DFT results

outward diffusion of Cl at the Si-terminated IrSi(011) surface, axes b < a < c, 1.3 Cl atoms/nm², from its most stable site up to 2.15 Å deep to that on the surface by r²SCAN+rVV10 on rescaled rev-vdW-DF2 geometries (remark: not checked against measurements; a host atom moved far off its site; metastable, as a structure with a displaced host atom lies over 1 eV lower; a whole plane shifted sideways, so it may depend on the slab's size; a lower minimum on the inner side makes the barrier from there higher; the saddle leads to a state with a displaced host atom; not the effective barrier, as the route passes a lower minimum that would trap the atom) => ETS − EIS without zero-point energy 0.47 eV